{"compound": "triclinic SnZnCu2SSe3", "space_group": "P1, no. 1", "system": "bromine substituting for sulfur, site fraction 1/4", "method": "r²SCAN", "cell length a [angstrom]": 5.673, "unit-cell parameter b [angstrom]": 5.670, "cell parameter along the c axis [angstrom]": 6.964, "average distance from the impurity site to the 4 nearest atoms [angstrom]": 2.710, "change in average atomic volume [%]": 2.637}